First-principles data

We ran r2SCAN molecular dynamics on the recoil ejection of F from the surface of clean Al(111) surface after addition of 14.5 F/nm² (kick along the outward normal to the F atom, which has 1 F-Al bond to the surface and is outermost, 0.83 nm² cell at 0 K, one trajectory after a recoil of 8.851 eV) and found that its normal translational energy En of F at time 5.89 fs is 7.11 eV, its normal translational energy En of F at time 12.73 fs is 4.90 eV, its normal translational energy En of F at time 19.51 fs is 3.47 eV, its normal translational energy En of F at time 29.21 fs is 2.41 eV, its normal translational energy En of F at time 40.44 fs is 1.89 eV and its normal translational energy En of F at time 52.71 fs is 1.66 eV.

We ran r2SCAN molecular dynamics on the recoil ejection of F from the surface of rearranged form of fluorinated rutile TiO2(110), with terminal F and bridging F (kick along the outward normal to the F atom, which has 1 F-Ti bond to the surface and is outermost, 1.15 nm² cell at 0 K, one trajectory after a recoil of 6.419 eV) and found that its normal translational energy En of F at time 7.01 fs is 4.73 eV, its normal translational energy En of F at time 15.67 fs is 2.83 eV, its normal translational energy En of F at time 26.98 fs is 1.63 eV, its normal translational energy En of F at time 38.99 fs is 1.08 eV and its normal translational energy En of F at time 56.27 fs is 0.80 eV.